Computed values

B-Ta2O5, Cr(Ta); DD-RSH-CAM; nearest-neighbour Cr–O distance, charge state +1: 1.88 Å; distance of the Cr atom from the lattice site, charge +1: 0.21 Å
antiferroelectric PbZrO3, Cr(Zr); DD-RSH-CAM (remark: this charge state isn't settled); nearest-neighbour Cr–O distance, charge state -1: 2.00 Å; distance of the Cr atom from the lattice site, charge -1: 0.08 Å; nearest-neighbour Cr–O distance, charge state -2: 2.06 Å; distance of the Cr atom from the lattice site, charge -2: 0.05 Å; nearest-neighbour Cr–O distance, charge state -3: 1.97 Å; distance of the Cr atom from the lattice site, charge -3: 0.81 Å